Task: estimate the PBE result for Sr2Zr2OSe5 in No. 38.
Answer: formation energy -1.74 eV per atom